Simulation summary

orthorhombic silver cadmium iron fluoride (Ag2CdFeF7) [Imma] by PBE+U -> V/N 15 Å³/atom